First-principles data

optB86b-vdW on r²SCAN geometries run on NbN (niobium mononitride) (P-6m2), Ru solute, chemical potentials bounded by the elemental phases or spontaneous vacancy formation, competing compounds not considered (remark: the same calculation in r2SCAN missed its lab check; may not be converged with the cell's size; this route is in doubt) finished: equilibrium activation energy of diffusion by N vacancies, from its most stable site (Nb-rich) = 6.92 eV, equilibrium activation energy of diffusion by N vacancies, from its most stable site (N-rich) = 14.93 eV
RPBE on r²SCAN geometries run on ZrN (zirconium mononitride) (Fm-3m), Pt solute, chemical potentials bounded by the elemental phases or spontaneous vacancy formation, competing compounds not considered (remark: the same calculation in r2SCAN missed its lab check) finished: equilibrium activation energy of diffusion by N vacancies, from its most stable site (Zr-rich) = 3.12 eV, equilibrium activation energy of diffusion by N vacancies, from its most stable site (N-rich) = 6.75 eV